{"compound": "parallel-plate capacitor of wurtzite-type AlN(0001) with both W(110) plates grounded", "system": "8 cation planes thick, bcc W strained to fit the film, abrupt single-domain model, polarized from bottom to top, with one N vacancy in the layer of cation plane 4 from the bottom, one per 42 Å², neutral cell", "method": "PBEsol on r2SCAN+rVV10 geometries", "remark": "not checked against measurements", "vacancy formation energy E_f (N₂ reference at 0 K, no correction) [eV]": 5.42}
{"compound": "parallel-plate capacitor of wurtzite-type AlN(0001) with both Al(111) plates grounded", "system": "8 cation planes thick, fcc Al strained to fit the film, abrupt single-domain model, polarized from bottom to top, with one N vacancy in the outermost layer at the top interface, one per 58 Å², neutral cell", "method": "RPBE on r2SCAN+rVV10 geometries", "remark": "not checked against measurements; an electrode reconstructed", "vacancy formation energy E_f (N₂ reference at 0 K, no correction) [eV]": 3.36}
{"compound": "short-circuited NiSi₂(111)/Al₀.₆₇Sc₀.₃₃N(0001)/NiSi₂(111) capacitor with a wurtzite film and Si-terminated electrodes", "system": "8 cation planes thick, ordered alloy with zigzag chains of the rarer cation, fluorite-type NiSi2 strained to fit the film, abrupt single-domain model, polarized from bottom to top, with one N vacancy in the outermost layer at the top interface, one per 83 Å², neutral cell", "method": "PBEsol with a finer k-mesh on r2SCAN+rVV10 geometries", "remark": "not checked against measurements; includes a slide or shear of the stack", "vacancy formation energy E_f (N₂ reference at 0 K, no correction) [eV]": 3.16}
{"compound": "parallel-plate capacitor of wurtzite-type Al₀.₆₇Sc₀.₃₃N(0001) with both Pt(111) plates grounded", "system": "8 cation planes thick, ordered alloy with zigzag chains of the rarer cation, fcc Pt strained to fit the film, abrupt single-domain model, polarized from bottom to top, with one N vacancy in the layer of cation plane 2 from the bottom, one per 55 Å², neutral cell", "method": "PBEsol with a finer k-mesh on r2SCAN+rVV10 geometries", "remark": "not checked against measurements", "vacancy formation energy E_f (N₂ reference at 0 K, no correction) [eV]": 3.23}
{"compound": "parallel-plate capacitor of wurtzite-type Al₀.₆₇Sc₀.₃₃N(0001) with both Al(111) plates grounded", "system": "8 cation planes thick, ordered alloy with zigzag chains of the rarer cation, fcc Al strained to fit the film, abrupt single-domain model, polarized from bottom to top, with one N vacancy in the outermost layer at the top interface, one per 55 Å², neutral cell", "method": "LDA on r2SCAN+rVV10 geometries", "remark": "not checked against measurements; an electrode reconstructed", "vacancy formation energy E_f (N₂ reference at 0 K, no correction) [eV]": 3.99}
{"compound": "short-circuited Rh(111)/Hf₀.₅Zr₀.₅O₂(111)/Rh(111) capacitor with the film in the ferroelectric Pca2_1 phase", "system": "6 cation planes thick, ordered alloy, fcc Rh strained to fit the film, abrupt single-domain model, polarization counted from cubic fluorite, polarized from bottom to top, with one O vacancy just above cation plane 1 from the bottom (by its place in the cubic fluorite), on a site that is threefold in the bulk, one per 45 Å², neutral cell", "method": "r2SCAN+rVV10", "remark": "not checked against measurements; the vacancy moved to another sort of site, and these values are for that one", "vacancy formation energy E_f (O₂ reference at 0 K, no correction) [eV]": 3.20, "number of electrons donated by the defect to the bottom electrode's own atoms (Bader analysis)": 0.88, "defect-induced Bader electron gain of the top electrode's own atoms": 0.02}
{"compound": "short-circuited MIM structure (insulator: wurtzite AlN(0001), electrodes: RhAl(110))", "system": "8 cation planes thick, CsCl-type RhAl strained to fit the film, abrupt single-domain model, polarized from bottom to top, with one N vacancy in the outermost layer at the top interface, one per 83 Å², neutral cell", "method": "PBEsol on r2SCAN+rVV10 geometries", "remark": "not checked against measurements; the electrode is strained by up to 6.4%", "vacancy formation energy E_f (N₂ reference at 0 K, no correction) [eV]": 3.10}
{"compound": "a shorted capacitor of wurtzite Al0.67Sc0.33N (0001) between Mo(110) electrodes", "system": "8 cation planes thick, ordered alloy with zigzag chains of the rarer cation, bcc Mo strained to fit the film, abrupt single-domain model, polarized from bottom to top, with one N vacancy in the layer of cation plane 5 from the bottom, one per 83 Å², neutral cell", "method": "LDA on r2SCAN+rVV10 geometries", "remark": "not checked against measurements", "vacancy formation energy E_f (N₂ reference at 0 K, no correction) [eV]": 4.75}